Simulation summary

- zinc monoxide (space group P4₂/mnm, tetragonal): rigid-ion Morse (force field) energy relative to the zinc blende structure 3.03 meV/atom
- 2H-zinc monoselenide: LDA energy relative to the zinc blende structure 5.16 meV/atom